First-principles data

[DFT-PBEsol] Mg5SSe4 (space group Immm): lowest zone-center optical phonon frequency (negative if imaginary) = 88.51 1/cm
[r2SCAN+rVV10] cadmium diarsenide (space group I4_122), bismuth at the cadmium position, sublattice concentration 1/8 (remark: doubtful: the moment doesn't fit the electron count, so bands are partly filled on this k-mesh): total spin magnetic moment of the cell = 0.645 Bohr magnetons, max. atomic spin moment ms = 0.179 Bohr magnetons
[DFT-PBEsol] ScRu2CoGa4(11-20) surface (space group R-3m), slab thickness = 6.4 Å: surface formation energy = 1.6 J/m^2
[DFT (r2SCAN)] tantalum arsenide (space group I4_1md), tungsten at the tantalum position, sublattice concentration 1/18: substitution energy E_sub = 1.5 eV